Crystal  Case  Functional  Remark  Result
bare GaAs(110)  reaction Zn(CH3)2(g) → ZnCH3* + CH3* (dissociative adsorption; ZnCH3 goes to the As atom and CH3 to the Ga atom) at two top atoms that face each other across a trough (bare Ga and bare As), 1.35 nm² surface cell  transition-state theory on RPBE//r2SCAN+rVV10  r2SCAN+rVV10 missed its lab check on barriers  lg(r/s⁻¹) per free surface site, gas → TS, 1 Torr, 400 °C -1.3; lg(r/s⁻¹) per free surface site, gas → TS, 1 Torr, 550 °C -0.7; lg(r/s⁻¹) per free surface site, gas → TS, 1 Torr, 700 °C -0.2
gaseous MoCl5(OSiMe3)⁺  doublet, cation of: pentachloro(trimethylsiloxo)molybdenum  ωB97X-D3(BJ)  the ion is at best metastable  min. Mo-Cl distance (centre to ligand) 2.184 Å; longest center-to-ligand Mo–Cl distance 2.481 Å; d(Mo–O) 1.716 Å; min ∠Cl-Mo-Cl 62 degrees; maximum Cl–Mo–Cl valence angle 164 degrees; smallest chlorine–molybdenum–oxygen angle 95 degrees